ordered ZnSe0.5Te0.5 (Pmm2, no. 25); DFT-r2SCAN; cell volume per atom: 25.6 Å³/atom
ordered Ga0.375Al0.625As0.5P0.5 (R3m, no. 160); DFT-r2SCAN; min. optical phonon freq. at Γ (imag. as negative): 38.63 cm^-1; average lattice thermal conductivity at 300 K: 32.41 W/m-K; lattice thermal conductivity perpendicular to the c axis at 300 K: 39.84 W/m-K; c-axis phonon thermal conductivity κ_ph at T = 300 K: 17.54 W/m-K; κ_l,avg (300 K, no isotope scattering): 32.85 W/m-K
Co3Ge (Pm-3m, no. 221); DFT-HSE06; net spin moment: 1.27 Bohr magnetons per atom
Li3Zn (Pm-3m, no. 221); rMS-RPBEl; formation energy from the elements: -0.06 eV/atom
Ag3LiY2Ba2 (I4mm, no. 107); HISS; electronic DOS in a window of about ±0.2 eV centered on the Fermi energy: 0.768 states/eV per atom
SnCsH (Ama2, no. 40); DFT-PBEsol; calculated band-gap energy: 0.59 eV
WO2Cl2 (Pmc2_1, no. 26), biaxially strained by -1% in the (100) plane; r²SCAN+rVV10; cell volume per atom: 23.1 Å³/atom
NiRh2YB (P4/mmm, no. 123), under uniaxial strain of +1% in the [100] direction; LAK; electronic DOS in a window of about ±0.2 eV centered on the Fermi energy: 0.061 states/eV per atom
RhTa5 (C2/m, no. 12); DFT-r2SCAN; unit-cell edge length a: 10.27 angstrom; length of lattice vector b: 3.299 angstrom; length of lattice vector c: 6.436 angstrom; crystal density: 16.22 g/cc; mean NN distance: 2.797 angstrom; β angle of the conventional unit cell: 108.9 degrees
NaAsSe3 (C2/m, no. 12); DFT-PBEsol; effective mass of electrons: 0.36 m₀
Zn2Cs (Imma, no. 74); DFT-r2SCAN (remark: without LO-TO splitting); ω_max(Γ): 276 cm^-1
RuIrW2 (I4/mmm, no. 139); TPSS; electronic DOS in a window of about ±0.2 eV centered on the Fermi energy: 0.760 states/eV per atom; mean Fermi velocity ⟨v_F⟩: 6.015 10⁵ m/s
ordered In0.5Al0.5P0.25As0.75 (P-4m2, no. 115), biaxially strained by +1% in the (110) plane; HSE12; calculated direct band gap: 1.833 eV; elastic strain energy: 1.615 meV atom⁻¹; direction-averaged in-plane stress σ_ip (positive for tension): 1.034 GPa
ordered Ba1.5Sr0.5MgS3 (Cm, no. 8); DFT-r2SCAN; effective mass of electrons: 0.47 m₀
InScSb2S6 (R3m, no. 160), biaxially strained by -3% in the (0001) plane; DFT (LDA); calculated band-gap energy: 0.33 eV
Ni2Te (P63/mmc); r²SCAN+rVV10; electronic DOS in a window of about ±0.2 eV centered on the Fermi energy: 0.745 states/eV per atom
Rh2SrGeP (I4mm, no. 107); DFT-PBEsol (remark: without LO-TO splitting); ω_max(Γ): 323 cm^-1
CsClF6 (R-3, no. 148), biaxially strained by +1.6% in the (0001) plane; SevenNet-l3i5 (machine-learned potential); cell volume per atom: 19.2 Å³/atom
CdRb2Cs2P2 (R-3m, no. 166); DFT-PBEsol; elastic stiffness constant C13: 8.37 GPa; elastic stiffness constant C33: 34.71 GPa; elastic stiffness constant C44: 4.50 GPa; Voigt-Reuss-Hill Poisson ratio ν_VRH: 0.311; isotropic aggregate V_P: 2.608 km s⁻¹; polycrystalline transverse sound velocity: 1.366 km s⁻¹
GaAl2SbAs2 (P1, no. 1); DFT-r2SCAN; hole effective mass (harmonic mean over directions): 0.231 m₀; ω_max(Γ) of the simulation cell: 354.0 cm^-1; formation energy referenced to the R3 phases of Al2GaSb3 and Al2GaAs3: 20.30 meV atom⁻¹
Mo3Ta2Nb (Amm2, no. 38); PET-OMAD-S (machine-learned potential); formation energy from the elements: -0.09 eV/atom
Mg5ZnTe3Se3 (R3); OFR2; formation energy from the elements: -1.02 eV/atom
RbKSb2S4 (C2); DFT-r2SCAN; hole effective mass (harmonic mean over directions): 1.144 m₀
SnMoS2Te2 (C2, no. 5); PBEsol+DMFT; maximum PM-phase persistent d-shell moment: 0.000 Bohr magnetons; maximum short-time (τ = 0) d-shell moment: 1.756 Bohr magnetons